Computed values

LC-ωPBE-D3(BJ)/SMD//B3LYP-D4 run on aqueous cleavage of the Si-O bond of SiH2(SiH3)-OH (a cluster model of silicon) by water (helped by H3PO4), 3 extra explicit H2O, [etchant] = 1 M, associative pathway (remark: this method missed its lab check) finished: Gibbs energy of the reactant complex relative to the separated reactants (25 °C) = 25.6 kJ/mol, Gibbs energy of the intermediate relative to the separated reactants (adduct, 25 °C) = 58.9 kJ/mol, Gibbs energy of the second transition state relative to the separated reactants (Si-O breaks and H transfer, 25 °C) = 58.1 kJ/mol, Gibbs energy of the product complex relative to the separated reactants (25 °C) = 17.8 kJ/mol